Computed values

- ZrSnS2Se2 [Pmn21], 2D form, 2 layers: rVV10 electron affinity 6.21 eV
- AlB3As4 [R3m], (11-20) facet, 8.7 Å film: SG4 electron affinity 4.56 eV
- KAl2NbO6 [C2/c], (001) surface, 5.7 Å film: TASK electron affinity 1.25 eV
- Ca3N2 (calcium nitride) [C2/m], (100) facet, 12.1 Å film: PBEsol+D3(BJ) electron affinity 0.91 eV
- BaMnAs2O8 [C2/m], (100) facet, 12.1 Å film: HISS (remark: not the ground state) electron affinity 5.32 eV
- SrScCuTe3 [P21/m], (010) surface, 8.4 Å film: HSE06 electron affinity 3.24 eV
- MgAcReO6 (magnesium actinium rhenium oxide) [P312], (11-20) facet, 5.2 Å film: HSEsol electron affinity 4.40 eV
- HfSn2GeO8 [Immm], (010) surface, 10.0 Å film: mBEEF electron affinity 5.88 eV
- RbCa2Cl5 [Immm], (100) surface, 4.2 Å film: BLYP+D3(BJ) electron affinity 1.07 eV
- MgHgZnS3 [Imm2], (010) surface, 8.0 Å film: HSEsol electron affinity 3.93 eV
- ordered Cd0.8Zn0.2Se0.4Te0.6 [R3m], (11-20) facet, 4.4 Å film: r2SCAN electron affinity 3.39 eV
- InSe3 (indium selenide) [P1], 2D form, 1 layer: HSE06+D3 (remark: doubtful) electron affinity 3.83 eV
- InGa4AlSb6 (indium gallium aluminum antimonide) [Cm], (010) facet, 19.6 Å film: MS0 electron affinity 3.85 eV
- ordered Rb0.6Li0.4I [Immm], (010) facet, 9.1 Å film: HISS electron affinity 1.74 eV
- YAl3O6 (yttrium aluminum oxide), (100) slab, about 10 Å thick (on the ordered crystal's own axes): r2SCAN electron affinity 2.08 eV
- PtTeCl2 [P-1], sheet, 2 layers: rVV10 electron affinity 5.82 eV
- CaMgO2 (calcium magnesium oxide), (010) slab, about 9 Å thick: PBEsol electron affinity 1.26 eV
- B3 LiCl, (110) facet, 15.4 Å film: PBEsol electron affinity 1.72 eV
- In4GaAs4Sb [I-4m2], (100) surface, 4.3 Å film: LDA electron affinity 4.15 eV
- Rb4GaI5 (rubidium gallium iodide) [I4], (100) facet, 16.9 Å film: HSE06 electron affinity 1.50 eV
- InAl2P2Sb [Imm2], (100) surface, 12.3 Å film: PBEsol electron affinity 4.38 eV
- ordered W0.5Mo0.5S0.5Se1.5 [P21/m], 2D form, 2 layers: r2SCAN+D3(BJ) electron affinity 3.74 eV
- ordered LiTe0.5S1.5 [P21/c], (010) facet, 5.7 Å film: PBEsol electron affinity 3.68 eV
- Cu2GeS3 [Imm2], (100) facet, 3.7 Å film: r2SCAN+SOC electron affinity 3.99 eV
- Zr3S5Te [P31m], 2D form, 3 layers: LDA electron affinity 5.44 eV
- cubic Cs2NaAlF6 [Fm-3m], (110) facet, 6.1 Å film: PBEsol+D3 electron affinity 1.04 eV
- MgCdZnSe3 (magnesium cadmium zinc selenide) [P3m1], (11-20) facet, 10.4 Å film: PBEsol electron affinity 4.03 eV
- K2NaNbO4 (potassium sodium niobium oxide) [I-4], (100) facet, 14.3 Å film: BEEF-vdW electron affinity 2.83 eV
- TeO2 [Fdd2], (100) facet, 9.7 Å film: HSE06 electron affinity 3.23 eV
- CsO4Br [I41/amd], (001) facet, 18.5 Å film: BLYP electron affinity 3.40 eV
- AgInSe2 (silver indium selenide) [P3m1], (11-20) facet, 4.3 Å film: PBEsol electron affinity 3.92 eV
- ordered Sb2S0.5Te2.5 [Cm], 2D form, 2 layers: PBEsol (remark: doubtful) electron affinity 4.31 eV